Nb-V-Ru compound NbV7Ru4 (Cm) | DFT-PBEsol | longitudinal speed of sound in a polycrystal: 6.687 km/s | transverse speed of sound in a polycrystal: 3.503 km/s | elastic Debye temperature: 491.2 K
Al-Hf-Pd compound AlHfPd2 (P4/mmm), on the lattice of MgHfPd2 | DFT-r2SCAN | calculated band gap: 0.00 eV; vs measured: unstrained AlHfPd2 (L2_1, Fm-3m): band gap 0 eV (a metal, no gap)
sodium indium selenide (NaInSe2) (C2) | DFT-PBEsol (remark: without LO-TO splitting) | highest zone-center phonon frequency: 227 cm-1
Ba-Sr-Sn compound BaSr7Sn16 (Pm) | PET-OMat-S (machine-learned potential) | lowest optical phonon at the zone centre (negative if imaginary): 19.29 cm⁻¹
PbCdBr2I2 (C2/m), +3.38% shear strain between [010] and [001] | HSE06+D3 | mean distance to the nearest neighbour: 2.918 Å | shortest distance from I to its first shell of neighbours: 2.979 Å | longest distance from I to its first shell of neighbours: 3.234 Å
GaAl3PAs3 (Amm2), +1.5% biaxial strain in the (001) plane | DFT-PBEsol | energy relative to the unstrained cell: 3.369 meV/atom | mean in-plane stress, positive in tension: 1.625 GPa
CaPd2GeAs (Fmm2) | DFT-PBEsol | volume: 18.4 Å³/atom
Ga2AlInAs3Sb (Cm), +2% biaxial strain in the (100) plane, other dimensions held | DFT-r2SCAN | calculated smallest direct gap: 0.360 eV
WPt2 (Cmcm) | DFT-PBEsol | density of states within about 0.2 eV of the Fermi level: 0.422 states/eV per atom | Drude plasma energy (mean over directions): 3.809 eV | resistivity times mean free path, ρλ (mean over directions): 17.21 10⁻¹⁶ Ω m²
La-Au-Co compound LaAuCo2 (R3m) | DFT-PBEsol | lowest optical phonon at the zone centre (negative if imaginary): 78.11 cm⁻¹
Ge3Si2C (I-4m2), at 10 GPa | DFT (LDA) | density of states within about 0.2 eV of the Fermi level: 0.052 states/eV per atom
Ga2GeTe (I-42d) | DFT-r2SCAN | hole mass (harmonic mean over directions): 0.099 m_e
LaSiGe (P6/mmm) | DFT-r2SCAN | formation energy: -0.67 eV/atom
cadmium lead telluride (CdPb3Te4) (Pmm2) | v2-sregTM | mean electron effective mass: 0.24 m_e
CaAu2Si (R-3m) | PET-MAD-S 1.6 (machine-learned potential) | shear modulus (Hill average): 28.81 GPa | Young's modulus (Hill average): 75.81 GPa | elastic constant C11: 136.2 GPa | elastic constant C12: 59.10 GPa | elastic constant C13: 47.98 GPa | elastic constant C33: 72.36 GPa
Na2MgZnSbAs (Pmm2) | DFT-HSE06 (remark: doubtful: the cell and its end members may not have kept one structure) | energy of mixing from Na2MgZnAs2 and Na2MgZnSb2 in the P-4m2 structure: 13.26 meV/atom